At the DD-PBE0 on HSE06 geometries level, the complex formed by a Ca substitutional on Hf and a W substitutional on Hf (Ca_Hf–W_Hf) in monoclinic HfO₂ (charge +1, spin 1/2, about C1 symmetry, nucleus: Ca with 7 O at 2.22 to 2.43 Å, part of the defect, 2.27 Å from the atom with the most spin) (remark: this charge is never the stable one) shows a CQ(⁴³Ca) of -1.72 MHz and a spin density integrated over the atom's Voronoi cell of 0.000 electrons.
At the r2SCAN on HSE06 geometries level, the complex formed by a Ca substitutional on Ga and a Mg substitutional on Ga (Ca_Ga–Mg_Ga) in alpha-GaN (charge -1, spin 1/2, about Cs symmetry, nucleus: Ca with 4 N at 2.21 to 2.26 Å, part of the defect, 2.23 Å from the atom with the most spin) shows a CQ(⁴³Ca) of -2.64 MHz and a spin density integrated over the atom's Voronoi cell of 0.044 electrons.